compound  space group  system  method  remark  result
2H-MoS2  #194  complex formed by an O-on-S substitution and a vacant S site, 2H polytype, at the measured lattice, charge 0, C3v symmetry, local vibrational mode: the 2nd highest of 2, 2-fold degenerate  RPBE  may lie within the host's longitudinal optical band  mode frequency (harmonic) 485 1/cm
the reaction CHCHCH* → CHCHC* + H* on Al-terminated RuAl(100)  -  -  harmonic transition-state theory on optB88-vdW//rev-vdW-DF2  the same calculation in rev-vdW-DF2 missed its lab check on barriers  log10 of the forward rate constant in s⁻¹ at 200 °C -3.0; log10 of the forward rate constant in s⁻¹ at 300 °C -0.2; log10 of the forward rate constant in s⁻¹ at 400 °C 1.8; log10(k_rev/s⁻¹) at 300 °C, per site at unit coverages 5.7
a-InGaZnO (In:Ga:Zn = 5:1:6)  -  H atom (neighbours Zn at 1.64 Å (which has 4 O), In at 1.93 Å (5 O); nearest O at 2.60 and 2.65 Å) at an O vacancy holding one H (charge +1; as H on metal; the missing O was bonded to 1 In and 3 Zn; nearest metals Zn at 1.8 Å, In at 2.1 Å, Zn at 2.4 Å, Zn at 2.4 Å and In at 3.6 Å)  DFT-r2SCAN  such values missed their lab check, which had only other elements; a learned potential made the glass  ²H quadrupole coupling C_Q (eQV_zz/h) 0.053 MHz; asymmetry parameter η of the electric field gradient tensor 0.53
ordered PbZr0.5Ti0.5O3  #160  C-on-Pb substitution, 3a site, 9-fold coordinated by O, average neighbour distance 2.77 Å, with elemental reservoirs  r2SCAN with HSE06 band edges  not checked against measurements  defect formation energy E^f for a mid-gap Fermi level 1.99 eV; stable charge state q at midgap EF 2 e
TaCl5* on Si-terminated TaSi2(10-12)  -  -  rev-vdW-DF2  this method missed its lab check on binding energies  ΔG of adsorption at 200 °C and a pressure of 10 Pa, harmonic adsorbate model -0.35 eV; ΔG of adsorption at 300 °C and a pressure of 10 Pa, harmonic adsorbate model -0.06 eV; ΔG of adsorption at 400 °C and a pressure of 10 Pa, harmonic adsorbate model 0.23 eV
TiSi2  Cmcm  stoichiometric crystal  PBEsol + transition-state theory with r2SCAN vibrations  the same calculation in r2SCAN missed its lab check on diffusion in compounds; leaves out a mechanism that could be faster; a lower path may exist  diffusion activation energy Q in the a direction at 300 °C for net transport of entire formula units (not tracer diffusion) 4.37 eV; log10 of the mass-transport (not tracer) diffusion coefficient of whole formula units in cm²/s at 100 °C along the a axis -57.9; log10 of the mass-transport (not tracer) diffusion coefficient of whole formula units in cm²/s at 300 °C along the a axis -37.3; log10 of the mass-transport (not tracer) diffusion coefficient of whole formula units in cm²/s at 400 °C along the a axis -31.6
a bilayer of α-In2Se3 (fourfold side down) on α-In2Se3 (fourfold side up) in AcBbA BcCaB stacking  -  sites lettered from the bottom, anions in capitals  HSE06 on r2SCAN+rVV10 geometries  not checked against measurements; a layer's own planes slip at some shifts, so it may keep its form only by symmetry  valence band maximum at 0.30 of the way from Γ to M relative to the upper vacuum level -6.953 eV; projected weight of the highest-energy valence band state on layer 1 from the bottom 55 %; projected weight of the highest-energy valence band state on layer 2 from the bottom 45 %; Γ-valley conduction band edge Ec relative to the vacuum level on the upper side -5.670 eV; CBM weight on layer 1 from the bottom 49 %; CBM weight on layer 2 from the bottom 51 %
Ni2Si  Pnma  H trapped at a vacancy of Ni, the lowest of the inequivalent Ni sites, H next to 2 Ni and 1 Si  DFT-r2SCAN  -  QTAIM atomic charge q(H) -0.17 e; Bader atomic volume of hydrogen 3.7 Å^3